crystal & space group & functional & remark & result \\
\hline
Sb4Se3Te3 & C2/m & SevenNet-0 (machine-learned potential) & without LO-TO splitting & highest Γ-point phonon frequency 168 cm-1 \\
Bi2Sb2S3TeSe2 & Pm & MACE-MPA-0+D3(BJ) (machine-learned potential) & - & heat of formation -0.4 eV per atom \\